First-principles data

## amorphous phase of In-Ga-Zn-O with 1:1:2 cation stoichiometry, Zn atom (bonded to 4 O at 1.91 to 2.07 Å), quenched structure 2, no defects
r²SCAN results
remark: such values missed their lab check; a learned potential made the glass
⁶⁷Zn quadrupole coupling constant (C_Q): 21.2 MHz
asymmetry parameter η of the electric field gradient tensor: 0.35

## reactant complex of the gas-phase reaction Si(CH3)3(N(CH3)2) + cyclo[OSiH2OSiH2] → Si(CH3)3(OSiH2OSiH2N(CH3)2), singlet; second reactant: a molecular model of a siloxane ring of two Si; surface modeled: silica
ωB97X-D3(BJ) results
r_Si–N (bond formed during the reaction): 2.12 Å
Mayer bond order of the Si–N bond formed in the reaction: 0.48

## InAs, Fe incorporated on the In sublattice, neutral charge state, spin moment 5 μ<sub>B</sub>, defect density 1×10²⁰ cm⁻³
PBEsol (partly with r2SCAN force constants) + T-matrix and Boltzmann transport results
remark: the same calculation in r2SCAN missed its lab check; leaves out scattering by the defect's spin or reorientation; the host's gap nearly or wholly closes in this functional
lattice thermal conductivity κ<sub>L</sub> at 200 K: 22.9 W/m-K
lattice thermal conductivity κ<sub>L</sub> at 400 K: 11.3 W/m-K
lattice thermal conductivity κ<sub>L</sub> at 600 K: 7.18 W/m-K

## reaction chain-C6* → CCCCC* + C* on Al/Sc-terminated Al3Sc(111), chain-C6: a chain of bare carbon atoms
rev-vdW-DF2 results
remark: this method missed its lab check; the surface itself rearranges
E<sub>TS</sub> − E<sub>IS</sub>, with the adsorbed reactant as initial state: 1.41 eV

## clean CoSi<sub>2</sub>(111) with the surface stacking sequence Si/Co/Si, Cl atom (in Cl2Si; bonded to Si; one of 2 alike) of reacted SiCl4 (split into Cl2Si (on Co) and 2 × Cl (on Co and Si)), adsorbate coverage of 0.91 per nm²
RPBE ΔSCF on r2SCAN+rVV10 geometries results
remark: its lab check passed, but had no case like this; other products may be lower
Cl 2p3/2 XPS peak position on a Fermi-referenced binding-energy scale calibrated with one measured line: 199.21 eV

## gaseous La(SH)⁺, doublet, cation of: (sulfanyl)lanthanum
ωB97X-D3(BJ) results
interatomic distance d(La-S): 2.578 Å

## AlH3(NMe3) adsorbed on bare Cu(111), coverage 1.14 per nm², reacted: split into AlC3H11N (on Cu) and H (on Cu), 1 Al-H bond opened
r2SCAN+rVV10 results
remark: this method missed its lab check; other products may be lower
reactive adsorption energy E<sub>ads</sub> vs. gas-phase adsorbate (more negative = stronger binding): -1.98 eV

## elementary step SiCl<sub>3</sub>* + * → SiCl<sub>2</sub>* + Cl* on NbSi<sub>2</sub>(10-12) with Si termination
RPBE//rev-vdW-DF2 results
E<sub>TS</sub> − E<sub>IS</sub>, with the adsorbed reactant as initial state: 0.20 eV